Simulation summary

r2SCAN predicts that rhombohedral potassium lutetium oxide (KLuO2) [No. 160] has a volume of 15.4 Å³ per atom.